Simulation summary

At the rev-vdW-DF2 level, atomic oxygen occupying a subsurface interstice of aluminum/scandium-terminated Al3Sc(111) (areal oxygen concentration 1.1 nm⁻², lowest-energy configuration with the atom in the first 2.15 Å below the surface) shows an O height above the topmost atoms of the clean surface of -1.83 Å, a nearest O–Al separation of 1.85 Å, a nearest O–Sc separation of 2.10 Å and a Bader effective charge of O of -1.69 e.

At the rev-vdW-DF2 level, O in place of one Si atom in the top plane of the Mo/Si-terminated tetragonal MoSi2(110) surface (O relaxes off the site) shows an O height above the topmost atoms of the clean surface of 0.72 Å, a Δr(O) relative to the lattice site of 1.65 Å, a nearest O–Si separation of 1.66 Å, a Bader effective charge of O of -1.38 e and a maximum displacement of the host atoms of 0.30 Å.